Computed values

Task: estimate the HSE06 result for a neutral Cu vacancy (next to 2 Co, 3 Cu and 7 Ni) in CoNi4Cu3 [P2/m] (32-atom cell).
Answer: electronic density of states near the Fermi level (within about 0.4 eV) 0.228 states/eV per atom and largest single-site spin moment (m_max) 2.196 Bohr magnetons

Q: What does optPBE-vdW give for InMgPdTi [P4mm]?
A: The electronic density of states near the Fermi level (within about 0.4 eV) is 0.829 states/eV per atom.

Task: estimate the LDA result for neutral antisite germanium on the manganese sublattice in CaCoGe₂Mn [I-4m2] (cell size N_atoms = 25).
Answer: electronic density of states near the Fermi level (within about 0.4 eV) 0.703 states/eV per atom, spin polarisation in the vicinity of the Fermi level -3.42 %, total spin moment per cell 11 Bohr magnetons and largest single-site spin moment (m_max) 3.160 Bohr magnetons

Q: What does r²SCAN+rVV10 give for the neutral hafnium vacancy (site 2 of 4) in ordered Hf₀.₈Zr₀.₂SeTe [P3m1] (cell size N_atoms = 45)?
A: The electronic density of states near the Fermi level (within about 0.4 eV) is 0.184 states/eV per atom.